Relaxed structures from a DFT study of N on As's site at the B core of the 30° Shockley partial in BAs (F-43m)

They can include metastable forms and reference structures, such as a clean host or a free molecule. Learned potentials proposed many of the starting structures, and made any amorphous part.

The defect in the dipole's cell (As287B288N, charge -2), relaxed in r2SCAN:
576
Lattice="18.0959 -16.6167 0.8433 17.1672 16.6167 -0.6945 0 0 13.5337" pbc="T T T"
As 10.555 7.949 -0.267
B 12.53 8.639 -0.168
B 24.285 8.595 -0.183
B 14.581 3.103 -0.055
As 14.533 5.177 -0.113
As 20.438 5.178 -0.073
B 16.491 5.866 -0.091
B 22.398 5.878 -0.109
As 16.472 7.938 -0.104
As 22.337 7.933 -0.138
B 18.429 8.625 -0.099
As 12.545 10.725 -0.147
As 18.434 10.698 -0.077
B 14.523 11.4 -0.085
B 20.388 11.385 -0.096
As 18.517 2.415 -0.017
B 20.454 3.11 -0.042
As 14.568 13.476 -0.017
As 20.42 13.459 -0.044
B 16.542 14.167 0.008
As 16.674 -0.351 0.092
B 12.783 0.325 0.082
B 18.602 0.343 0.069
B 22.656 -2.403 0.223
As 10.87 -0.381 0.152
B 10.935 -2.463 0.25
As 24.709 -5.85 0.379
B 9.055 -5.274 0.396
As 9.036 -3.233 0.389
As 26.683 -3.007 0.421
As 7.11 -5.953 0.516
B 26.681 -5.123 0.471
B 5.2 -2.471 0.607
As 5.286 -0.373 0.736
B 28.695 -2.349 0.774
B 3.367 0.336 0.805
As 34.756 -0.355 0.975
B 32.844 0.355 1.021
As 3.554 2.421 1
B 5.565 3.089 1.079
As 28.832 -0.254 1.155
As 5.599 5.175 1.153
B 29.111 3.191 1.286
B 7.584 5.85 1.317
As 29.063 5.228 1.355
B 9.567 8.663 1.389
As 9.646 2.348 1.5
As 27.162 2.616 1.509
As 11.566 5.165 1.496
As 13.519 7.946 1.54
As 25.277 7.904 1.508
As 21.441 2.423 1.649
B 11.604 3.085 1.567
B 23.362 3.132 1.588
As 17.479 5.175 1.61
As 23.394 5.187 1.598
B 13.531 5.866 1.558
B 19.428 5.865 1.602
As 19.406 7.933 1.589
B 15.486 8.631 1.583
B 21.353 8.623 1.56
As 15.498 10.707 1.607
As 21.353 10.687 1.577
B 17.462 11.394 1.625
As 8.043 -0.545 1.727
B 21.537 0.355 1.73
As 15.578 2.41 1.663
B 17.522 3.104 1.66
B 25.422 5.803 1.745
As 17.504 13.469 1.685
B 19.464 14.162 1.675
B 17.743 -13.475 1.845
As 13.751 -0.361 1.801
As 19.605 -0.347 1.764
As 25.399 -0.266 1.753
B 9.865 0.296 1.816
B 15.68 0.338 1.768
As 15.785 -14.171 1.854
As 17.788 -11.403 1.908
B 19.754 -10.713 1.925
As 19.777 -8.638 1.949
B 15.856 -7.948 1.948
As 15.845 -5.881 1.936
B 17.794 -5.186 1.924
As 11.905 -3.138 1.948
As 17.751 -3.115 1.875
B 13.834 -2.434 1.884
B 19.698 -2.419 1.871
B 13.867 -10.697 1.983
As 13.905 -8.642 1.981
B 21.743 -7.948 1.992
As 21.739 -5.868 1.974
B 11.942 -5.208 1.988
B 23.702 -5.164 2.036
As 23.671 -3.08 1.965
B 25.623 -2.336 2.022
As 25.695 -8.664 2.137
B 10.022 -7.97 2.079
As 10.012 -5.922 2.081
B 8.072 -2.532 2.093
As 27.676 -5.85 2.207
B 6.128 -5.247 2.219
B 27.134 0.655 2.184
As 6.144 -3.19 2.255
B 29.66 -5.18 2.375
As 29.697 -3.093 2.45
B 31.703 -2.434 2.526
As 2.393 -0.36 2.491
B 0.467 0.345 2.541
B 6.343 0.302 2.457
As 31.889 -0.348 2.696
B 30.015 0.366 2.776
As 6.555 2.369 2.775
As 30.072 2.465 2.925
B 8.577 3.023 3.093
B 26.237 3.628 3.138
As 8.578 5.131 3.056
N 26.217 5.276 3.123
B 27.839 5.822 3.059
As 10.554 7.951 3.117
B 10.554 5.852 3.151
B 22.347 5.869 3.245
As 22.333 7.935 3.236
B 12.528 8.642 3.215
B 24.277 8.636 3.171
As 12.542 10.73 3.237
As 12.621 2.395 3.307
As 24.366 2.541 3.275
B 14.573 3.101 3.33
B 20.451 3.107 3.336
As 14.529 5.174 3.271
As 20.409 5.176 3.291
B 16.487 5.865 3.292
As 16.47 7.938 3.278
B 18.426 8.627 3.283
As 18.434 10.699 3.305
B 14.521 11.403 3.301
B 20.388 11.388 3.286
As 20.423 13.461 3.339
B 18.611 0.34 3.447
B 24.383 0.417 3.391
As 18.516 2.412 3.363
As 14.564 13.48 3.371
B 16.54 14.168 3.395
As 18.702 -14.18 3.52
B 20.681 -13.486 3.544
As 10.816 -0.38 3.536
As 16.675 -0.355 3.47
As 22.494 -0.306 3.459
B 12.747 0.323 3.479
B 14.84 -13.461 3.572
As 14.862 -11.395 3.628
As 20.731 -11.411 3.613
B 16.818 -10.706 3.608
As 16.838 -8.636 3.632
B 18.795 -7.945 3.636
As 18.785 -5.872 3.624
B 14.853 -5.205 3.626
B 20.742 -5.178 3.645
As 14.814 -3.129 3.581
As 20.701 -3.102 3.588
B 10.92 -2.453 3.639
B 16.755 -2.43 3.553
B 22.652 -2.386 3.61
B 22.712 -10.731 3.676
As 10.936 -8.699 3.749
As 22.733 -8.644 3.698
B 12.908 -7.992 3.68
As 12.903 -5.91 3.671
B 24.707 -7.952 3.795
As 24.713 -5.852 3.761
B 9.04 -5.233 3.791
As 9.007 -3.175 3.786
As 26.699 -3.02 3.797
As 7.1 -5.927 3.884
B 26.687 -5.13 3.851
B 5.205 -2.469 3.992
B 27.204 0.649 3.991
B 28.721 -2.364 4.134
As 5.318 -0.379 4.119
B 3.395 0.334 4.185
As 34.749 -0.355 4.377
As 28.958 -0.277 4.413
B 32.823 0.352 4.427
As 3.557 2.421 4.38
B 5.56 3.099 4.457
As 5.597 5.18 4.536
B 25.416 5.807 4.57
As 27.192 2.61 4.691
B 29.132 3.2 4.652
As 29.062 5.232 4.669
B 7.583 5.85 4.7
As 25.278 7.903 4.794
B 9.565 8.663 4.774
As 9.623 2.343 4.881
As 11.561 5.16 4.88
As 23.388 5.19 4.878
B 13.528 5.863 4.942
As 13.518 7.942 4.922
B 21.351 8.62 4.937
As 25.528 -0.249 5.014
As 15.577 2.409 5.044
As 21.434 2.426 5.035
B 11.591 3.077 4.951
B 17.522 3.103 5.042
B 23.354 3.136 4.965
As 17.477 5.174 4.993
B 19.425 5.865 4.98
As 19.404 7.932 4.969
B 15.485 8.628 4.965
As 15.499 10.704 4.989
As 21.35 10.684 4.96
B 17.463 11.392 5.007
B 15.681 0.337 5.146
B 21.516 0.356 5.136
As 17.506 13.466 5.067
B 19.465 14.161 5.057
As 15.78 -14.173 5.242
B 17.742 -13.476 5.23
As 13.751 -0.361 5.177
As 19.594 -0.347 5.161
B 9.789 0.291 5.202
As 17.787 -11.404 5.288
B 13.863 -10.692 5.308
B 19.755 -10.714 5.306
As 19.777 -8.637 5.331
B 15.856 -7.947 5.325
As 15.844 -5.88 5.316
B 17.793 -5.186 5.305
As 11.903 -3.137 5.326
As 17.75 -3.116 5.257
As 23.685 -3.069 5.342
B 13.833 -2.434 5.267
B 19.694 -2.419 5.255
As 13.906 -8.639 5.354
B 21.745 -7.947 5.373
As 21.743 -5.865 5.355
B 11.941 -5.207 5.37
B 23.709 -5.159 5.415
B 25.649 -2.324 5.382
As 25.695 -8.665 5.521
B 10.023 -7.968 5.453
As 10.011 -5.92 5.458
B 8.052 -2.528 5.525
As 27.674 -5.849 5.593
B 6.124 -5.251 5.599
As 6.133 -3.196 5.647
B 29.655 -5.178 5.761
As 29.688 -3.088 5.841
B 6.262 0.318 5.839
B 31.687 -2.429 5.915
As 8.074 -0.538 5.919
As 2.405 -0.361 5.866
B 0.488 0.346 5.918
As 31.796 -0.337 6.104
B 29.846 0.392 6.195
As 6.532 2.378 6.158
As 30.026 2.469 6.318
As 8.573 5.128 6.442
As 26.257 5.192 6.429
B 28.177 5.901 6.417
B 8.566 3.018 6.478
B 26.274 3.126 6.507
B 10.552 5.848 6.535
As 10.553 7.947 6.5
B 24.282 8.594 6.527
As 24.35 2.45 6.647
B 22.388 5.878 6.604
As 22.335 7.932 6.61
B 12.528 8.637 6.597
As 12.544 10.723 6.617
B 24.509 0.391 6.739
As 12.623 2.392 6.688
As 18.515 2.415 6.746
B 14.574 3.1 6.712
B 20.451 3.111 6.717
As 14.529 5.174 6.654
As 20.43 5.178 6.658
B 16.488 5.864 6.676
As 16.469 7.937 6.662
B 18.427 8.624 6.666
As 18.432 10.696 6.69
B 14.523 11.399 6.681
B 20.386 11.383 6.671
As 14.568 13.475 6.748
As 20.414 13.457 6.726
As 22.559 -0.332 6.818
B 18.601 0.342 6.831
B 16.542 14.166 6.773
As 18.708 -14.179 6.901
B 20.684 -13.484 6.925
B 16.759 -2.425 6.935
As 10.843 -0.381 6.924
As 16.674 -0.352 6.851
B 12.772 0.32 6.864
B 14.817 -13.471 6.957
As 14.835 -11.401 6.996
As 20.732 -11.41 6.995
B 16.803 -10.711 6.982
As 16.832 -8.639 7.012
B 18.791 -7.949 7.017
As 18.783 -5.875 7.005
B 14.865 -5.192 7.007
B 20.741 -5.182 7.026
As 14.823 -3.122 6.961
As 20.702 -3.107 6.968
B 10.922 -2.461 7.026
B 22.655 -2.403 6.988
B 22.71 -10.728 7.059
As 10.999 -8.661 7.121
As 22.732 -8.643 7.081
B 12.938 -7.955 7.061
As 12.925 -5.891 7.051
As 24.71 -5.852 7.145
B 24.706 -7.951 7.178
As 7.107 -5.956 7.249
B 9.051 -5.271 7.181
B 26.682 -5.126 7.236
As 9.02 -3.228 7.177
As 26.687 -3.011 7.186
B 5.194 -2.473 7.378
B 28.707 -2.369 7.541
As 5.265 -0.373 7.507
B 3.359 0.338 7.589
As 34.758 -0.355 7.734
B 32.844 0.354 7.781
As 3.546 2.425 7.769
B 5.55 3.106 7.843
As 28.849 -0.291 7.921
As 5.591 5.184 7.922
B 29.113 3.186 8.062
As 29.135 5.232 8.09
B 7.58 5.851 8.084
As 27.181 2.524 8.248
B 25.257 5.911 8.175
As 25.249 7.95 8.207
B 9.565 8.661 8.156
As 9.628 2.341 8.268
B 11.598 3.074 8.334
B 23.364 3.13 8.345
As 11.562 5.159 8.264
As 23.334 5.194 8.3
B 13.53 5.862 8.326
As 13.518 7.943 8.307
B 21.355 8.614 8.32
As 21.35 10.675 8.342
As 15.583 2.411 8.426
As 21.439 2.423 8.411
B 17.527 3.105 8.425
As 17.487 5.174 8.373
B 19.44 5.864 8.359
As 19.408 7.93 8.351
B 15.486 8.628 8.35
As 15.496 10.705 8.374
B 17.46 11.391 8.392
B 19.455 14.159 8.443
As 19.603 -0.348 8.527
As 25.395 -0.29 8.517
B 15.695 0.339 8.53
B 21.534 0.351 8.495
As 17.497 13.466 8.453
As 15.785 -14.171 8.617
B 17.744 -13.475 8.608
As 17.753 -3.114 8.638
B 13.844 -2.436 8.649
B 19.698 -2.42 8.635
As 13.773 -0.362 8.558
B 9.831 0.289 8.62
As 17.782 -11.404 8.666
B 13.906 -10.699 8.723
B 19.75 -10.714 8.685
As 13.916 -8.637 8.741
As 19.774 -8.64 8.714
B 15.863 -7.946 8.71
As 15.849 -5.878 8.699
As 21.736 -5.872 8.739
B 17.797 -5.186 8.688
As 11.915 -3.144 8.707
As 23.666 -3.091 8.73
B 10.034 -7.994 8.834
B 21.741 -7.951 8.757
As 10.026 -5.952 8.838
B 11.951 -5.213 8.753
B 23.699 -5.172 8.801
B 25.618 -2.354 8.786
As 25.694 -8.664 8.905
B 8.06 -2.582 8.913
B 27.165 0.573 8.938
As 27.677 -5.853 8.973
B 6.128 -5.276 8.978
As 6.127 -3.216 9.027
B 29.663 -5.191 9.142
As 29.704 -3.11 9.216
As 8.058 -0.571 9.215
B 6.241 0.317 9.217
B 31.707 -2.439 9.292
As 2.369 -0.361 9.259
B 0.451 0.347 9.308
As 31.897 -0.353 9.46
B 30.022 0.351 9.541
As 6.532 2.382 9.541
As 30.078 2.453 9.693
As 8.574 5.131 9.825
B 28.17 5.921 9.803
B 8.572 3.022 9.861
B 26.21 3.286 9.903
As 26.214 5.287 9.896
B 10.553 5.85 9.918
As 10.553 7.95 9.884
B 24.275 8.612 9.939
As 24.328 2.46 10.043
As 14.537 5.176 10.038
B 22.358 5.872 10.013
As 16.474 7.937 10.046
As 22.331 7.931 10.003
B 12.528 8.639 9.984
As 12.542 10.726 10.007
As 12.634 2.397 10.07
As 18.521 2.414 10.13
B 14.583 3.103 10.095
B 20.457 3.108 10.103
As 20.418 5.176 10.057
B 16.499 5.865 10.06
B 18.431 8.622 10.05
As 18.434 10.694 10.073
B 14.52 11.4 10.07
B 20.388 11.379 10.054
As 14.562 13.477 10.14
As 20.411 13.452 10.108
As 16.687 -0.351 10.235
As 22.478 -0.335 10.225
B 12.803 0.326 10.237
B 18.619 0.342 10.214
B 24.361 0.371 10.156
B 16.537 14.166 10.164
As 18.696 -14.178 10.288
B 14.845 -13.464 10.339
B 20.674 -13.482 10.313
As 14.829 -3.121 10.345
B 16.765 -2.424 10.319
As 10.9 -0.385 10.307
As 14.875 -11.396 10.394
As 20.723 -11.409 10.381
B 16.824 -10.708 10.374
B 22.705 -10.728 10.446
As 16.838 -8.637 10.399
B 12.945 -7.951 10.446
B 18.793 -7.948 10.403
As 12.932 -5.889 10.437
As 18.783 -5.876 10.39
B 14.871 -5.19 10.392
B 20.737 -5.185 10.411
As 20.694 -3.113 10.354
B 10.941 -2.472 10.406
B 22.641 -2.406 10.376
As 11.006 -8.654 10.512
As 22.729 -8.644 10.467
As 24.711 -5.855 10.528
As 9.048 -3.278 10.547
B 24.705 -7.953 10.562
As 7.104 -5.952 10.649
B 9.062 -5.307 10.553
B 26.687 -5.135 10.617
As 26.7 -3.028 10.564
B 5.189 -2.484 10.758
B 27.226 0.568 10.762
B 28.733 -2.388 10.901
As 5.234 -0.375 10.884
B 3.34 0.342 10.966
As 34.741 -0.355 11.146
As 28.982 -0.315 11.182
B 32.82 0.352 11.196
As 3.545 2.427 11.153
B 5.556 3.099 11.232
As 5.593 5.181 11.306
B 29.133 3.194 11.409
As 27.214 2.516 11.485
As 29.142 5.236 11.463
B 7.581 5.85 11.469
B 9.565 8.663 11.542
As 9.648 2.352 11.65
As 11.567 5.165 11.645
As 25.249 7.953 11.629
B 11.61 3.085 11.715
B 23.36 3.131 11.742
As 23.334 5.196 11.708
B 13.534 5.865 11.708
B 25.257 5.914 11.658
As 13.521 7.944 11.69
As 19.41 7.931 11.74
B 15.488 8.628 11.733
B 21.358 8.616 11.711
As 21.353 10.678 11.729
As 25.523 -0.275 11.778
As 15.586 2.412 11.811
As 21.436 2.423 11.806
B 17.53 3.105 11.81
As 17.49 5.175 11.765
B 19.446 5.864 11.758
As 15.499 10.703 11.757
B 17.463 11.39 11.775
As 17.502 13.464 11.835
B 19.459 14.159 11.826
As 13.778 -0.361 11.945
As 19.594 -0.348 11.931
B 15.699 0.339 11.914
B 21.516 0.351 11.904
As 15.78 -14.173 12.011
B 17.74 -13.476 12
As 17.752 -3.115 12.026
B 13.848 -2.436 12.032
B 19.695 -2.421 12.024
As 8.073 -0.575 11.969
B 9.897 0.3 11.973
As 17.783 -11.404 12.061
B 13.911 -10.695 12.104
B 19.751 -10.713 12.078
As 13.918 -8.635 12.127
As 19.774 -8.638 12.1
B 15.863 -7.944 12.096
B 21.742 -7.949 12.143
As 15.85 -5.877 12.086
As 21.739 -5.868 12.124
B 11.953 -5.215 12.138
B 17.796 -5.185 12.074
As 11.921 -3.145 12.095
As 23.679 -3.079 12.109
B 10.034 -7.994 12.229
As 10.027 -5.952 12.229
B 23.705 -5.165 12.183
B 8.079 -2.586 12.244
B 25.642 -2.34 12.15
As 25.693 -8.664 12.289
As 27.673 -5.85 12.361
B 6.132 -5.271 12.373
As 6.137 -3.208 12.41
B 29.655 -5.181 12.534
As 29.688 -3.092 12.615
As 2.381 -0.362 12.643
B 6.307 0.301 12.573
B 31.687 -2.43 12.685
B 0.473 0.347 12.69
As 31.799 -0.338 12.877
As 6.555 2.369 12.921
B 29.852 0.391 12.963
As 30.028 2.469 13.081
B 8.584 3.019 13.246
As 8.579 5.129 13.207
B 28.176 5.9 13.185
B 26.273 3.127 13.275
As 26.257 5.194 13.346
B 10.556 5.851 13.301
As 24.352 2.448 13.422
B 24.512 0.39 13.504
As 12.631 2.398 13.455
As 22.56 -0.332 13.586
As 18.705 -14.179 13.672
B 14.818 -13.47 13.728
B 20.681 -13.482 13.698
As 14.823 -3.122 13.733
As 20.702 -3.107 13.737
B 16.76 -2.425 13.705
As 14.842 -11.4 13.791
As 20.731 -11.408 13.766
B 16.807 -10.71 13.768
B 22.71 -10.729 13.83
As 16.833 -8.639 13.785
B 12.938 -7.956 13.833
B 18.792 -7.948 13.788
As 12.925 -5.892 13.824
As 18.783 -5.874 13.775
B 14.865 -5.192 13.778
B 20.741 -5.181 13.795
As 10.999 -8.662 13.904
As 22.732 -8.643 13.851
B 24.706 -7.951 13.946
